First-principles data

| Formula | Symmetry | Case | Theory | Remark | Result |
|---|---|---|---|---|---|
| tetragonal niobium nitride Nb₄N₃ | I4/mmm | solute Ca atoms, rich limits from the elemental reference phases or the onset of spontaneous vacancy formation, neglecting secondary compound phases | RPBE on r²SCAN geometries | the same calculation in r2SCAN missed its lab check | activation energy for Nb-vacancy-mediated diffusion at equilibrium under Nb-rich conditions, referenced to the most stable site 4.61 eV; Q (V_Nb mechanism, equilibrium, N-rich, from the most stable site) 3.24 eV |
| trigonal niobium nitride Nb₂N | P3̄1m | solute Y atoms, rich limits from the elemental reference phases or the onset of spontaneous vacancy formation, neglecting secondary compound phases | optB86b-vdW on r²SCAN geometries | the same calculation in r2SCAN missed its lab check | activation energy for Nb-vacancy-mediated diffusion at equilibrium under Nb-rich conditions, referenced to the most stable site 6.30 eV; Q (V_Nb mechanism, equilibrium, N-rich, from the most stable site) 4.72 eV |
| hexagonal niobium silicide NbSi₂ | P6₂22 | solute Ru atoms, rich limits from the elemental reference phases or the onset of spontaneous vacancy formation, neglecting secondary compound phases | PBEsol on r²SCAN geometries | the same calculation in r2SCAN missed its lab check; this route is in doubt | activation energy for Nb-vacancy-mediated diffusion at equilibrium under Nb-rich conditions, referenced to the most stable site 8.65 eV; Q (V_Nb mechanism, equilibrium, Si-rich, from the most stable site) 6.68 eV |
| hexagonal niobium nitride NbN | P6̄m2 | solute Na atoms, rich limits from the elemental reference phases or the onset of spontaneous vacancy formation, neglecting secondary compound phases | DFT (r2SCAN) | this method missed its lab check; a structure wasn't relaxed in its final electronic state; this route is in doubt | activation energy for Nb-vacancy-mediated diffusion at equilibrium under Nb-rich conditions, referenced to the most stable site 5.74 eV; Q (V_Nb mechanism, equilibrium, N-rich, from the most stable site) 3.08 eV |